Within DFT-r2SCAN, LaS2 (Pnma) is found to have a K_0 of 71 GPa.
Within DFT-r2SCAN, W4Ni2C (No. 227) is found to have a K_0 of 329 GPa.
Within DFT-r2SCAN, MgIr7 (No. 225) is found to have a K_0 of 323 GPa.
Within r²SCAN+rVV10, Mg2Cd2TeSe3 (C2) is found to have a K_0 of 49 GPa.
Within DFT-r2SCAN, LaCuZn (No. 74) is found to have a K_0 of 68 GPa.
Within r²SCAN+rVV10, GaAlSbAs (No. 160) is found to have a K_0 of 63 GPa.
Within DFT-r2SCAN, Pr3Rh7Pd2 (No. 166) is found to have a K_0 of 161 GPa.
Within r²SCAN+rVV10, Y2O2Se (No. 139) is found to have a K_0 of 93 GPa.